Calculated properties

crystal	case	method	remark	initial-state oxygen 1s core-electron binding energy minus its mean value in the film without defects [eV]	O 1s BE shift (initial state only, same atom, defective minus pristine) [eV]
amorphous In-Ga-Zn-O (In:Ga:Zn = 1:1:2)	O atom (bonded to 2 Ga and 1 Zn; 2.95 Å from the defect) at an O vacancy (charge +2; the missing O was bonded to 1 Ga and 2 Zn; nearest metals Zn at 2.4 Å, Zn at 2.5 Å, Ga at 3.0 Å, Zn at 3.6 Å and Zn at 3.6 Å)	DFT-r2SCAN	not checked against measurements; a learned potential made the glass; without the cell's charged background, about 0.2 eV higher per unit of positive charge; with the core hole its sign may differ	0.32	0.26
amorphous In-Ga-Zn-O (In:Ga:Zn = 1:2:1)	O atom (bonded to 1 In and 2 Ga; 3.68 Å from the defect) at interstitial H (charge +1; as a hydroxyl; nearest metals Ga at 2.3 Å, Zn at 2.4 Å, Ga at 2.5 Å, Zn at 2.7 Å and Ga at 2.9 Å)	DFT-r2SCAN	not checked against measurements; a learned potential made the glass; without the cell's charged background, about 0.2 eV higher per unit of positive charge; with the core hole its sign may differ	-0.40	-0.20
In-Zn-O in the amorphous phase (In:Zn at. ratio 5:1)	O atom (bonded to 4 In; 3.22 Å from the defect) at interstitial H (charge -1; as a hydroxyl; nearest metals Zn at 2.5 Å, In at 2.6 Å, In at 2.8 Å, In at 2.9 Å and In at 2.9 Å)	DFT-r2SCAN	not checked against measurements; a learned potential made the glass; it may ionize in a larger cell; metals trap two of the electrons, and in HSE06 such forms are almost never as stable as charge +1; includes a lasting rearrangement of the glass; without the cell's charged background, about 0.2 eV higher per unit of positive charge; with the core hole its sign may differ	0.72	0.30
a-InGaZnO4	O atom (bonded to 2 Ga and 1 Zn; 2.72 Å from the defect) at an O vacancy (charge 0; the missing O was bonded to 1 In, 2 Ga and 1 Zn; nearest metals Ga at 1.5 Å, Ga at 1.7 Å, Zn at 2.2 Å, In at 2.4 Å and Ga at 3.5 Å)	DFT-r2SCAN	not checked against measurements; a learned potential made the glass; with the core hole its sign may differ	-0.11	0.31
In-Zn-O in the amorphous phase (In:Zn at. ratio 1:5)	O atom (bonded to 1 In and 3 Zn; 3.60 Å from the defect) at an O vacancy holding one H (charge -1; as H on metal; the missing O was bonded to 1 In and 3 Zn; nearest metals Zn at 1.8 Å, Zn at 2.2 Å, In at 2.3 Å, Zn at 2.5 Å and Zn at 3.1 Å)	DFT-r2SCAN	not checked against measurements; a learned potential made the glass; it may ionize in a larger cell; metals trap two of the electrons, and in HSE06 such forms are almost never as stable as charge +1; without the cell's charged background, about 0.2 eV higher per unit of positive charge; with the core hole its sign may differ	0.40	-0.10
amorphous In-Ga-Zn oxide (In:Ga:Zn = 3:1:1)	O atom (bonded to 2 In and 1 Ga; 3.04 Å from the defect) at an O vacancy holding one H (charge -1; as H on metal; the missing O was bonded to 2 In and 2 Zn; nearest metals Zn at 2.0 Å, In at 2.3 Å, In at 2.4 Å, Ga at 2.5 Å and Zn at 2.6 Å)	DFT-r2SCAN	not checked against measurements; a learned potential made the glass; it may ionize in a larger cell; metals trap two of the electrons, and in HSE06 such forms are almost never as stable as charge +1; without the cell's charged background, about 0.2 eV higher per unit of positive charge; with the core hole its sign may differ	-0.06	0.15
amorphous In-Ga-Zn oxide (In:Ga:Zn = 2:1:1)	O atom (bonded to 2 In and 1 Ga; 3.75 Å from the defect) at an O vacancy (charge 0; the missing O was bonded to 2 In and 1 Ga; nearest metals Ga at 1.6 Å, In at 1.7 Å, In at 2.2 Å, Zn at 3.8 Å and In at 3.9 Å)	DFT-r2SCAN	not checked against measurements; a learned potential made the glass; with the core hole its sign may differ	-0.29	-0.18
amorphous In-Ga-Zn-O (In:Ga:Zn = 2:1:2)	O atom (bonded to 2 In, 1 Ga and 1 Zn; 3.58 Å from the defect) at interstitial H (charge -1; as H on metal; nearest metals Ga at 1.7 Å, In at 1.9 Å, In at 3.0 Å, Ga at 3.0 Å and In at 3.2 Å)	DFT-r2SCAN	not checked against measurements; a learned potential made the glass; usually not the lowest form at this charge; without the cell's charged background, about 0.2 eV higher per unit of positive charge; with the core hole its sign may differ	0.34	0.21
amorphous In-Ga-Zn oxide (In:Ga:Zn = 1:3:6)	O atom (bonded to 1 Ga and 2 Zn; 2.73 Å from the defect) at an O vacancy holding one H (charge -1; as H on metal; the missing O was bonded to 2 Ga and 2 Zn; nearest metals Ga at 1.8 Å, Ga at 2.2 Å, Zn at 2.4 Å, Zn at 2.6 Å and Zn at 2.9 Å)	DFT-r2SCAN	not checked against measurements; a learned potential made the glass; metals trap two of the electrons, and in HSE06 such forms are almost never as stable as charge +1; without the cell's charged background, about 0.2 eV higher per unit of positive charge; with the core hole its sign may differ	-0.41	-0.11
amorphous In-Ga-Zn-O (In:Ga:Zn = 3:1:2)	O atom (bonded to 1 In and 2 Ga; 2.78 Å from the defect) at an O vacancy holding one H (charge -1; as H on metal; the missing O was bonded to 2 In and 1 Ga; nearest metals Ga at 1.8 Å, In at 2.2 Å, In at 2.4 Å, Ga at 3.4 Å and Zn at 3.5 Å)	DFT-r2SCAN	not checked against measurements; a learned potential made the glass; it may ionize in a larger cell; metals trap two of the electrons, and in HSE06 such forms are almost never as stable as charge +1; without the cell's charged background, about 0.2 eV higher per unit of positive charge; with the core hole its sign may differ	0.28	-0.16
a-In2O3	O atom (neighbours In at 2.07 Å (which has 4 O), In at 2.13 Å (4 O), In at 2.26 Å (5 O), In at 2.29 Å (5 O); 3.95 Å from the defect) at an O vacancy (charge +2; the missing O was bonded to 4 In; nearest metals In at 2.2 Å, In at 2.3 Å, In at 2.3 Å, In at 2.7 Å and In at 3.6 Å)	DFT-r2SCAN	not checked against measurements; a learned potential made the glass; includes a lasting rearrangement of the glass; without the cell's charged background, about 0.2 eV higher per unit of positive charge; with the core hole its sign may differ	1.12	0.65
amorphous Ga-Zn oxide (Ga:Zn = 1:1)	O atom (bonded to 1 Ga and 2 Zn; 3.10 Å from the defect) at an O vacancy holding one H (charge +1; as H on metal; the missing O was bonded to 2 Ga and 2 Zn; nearest metals Zn at 1.6 Å, Zn at 1.9 Å, Ga at 3.1 Å, Zn at 3.1 Å and Ga at 3.2 Å)	DFT-r2SCAN	not checked against measurements; a learned potential made the glass; includes a lasting rearrangement of the glass; without the cell's charged background, about 0.2 eV higher per unit of positive charge; with the core hole its sign may differ	-0.37	0.00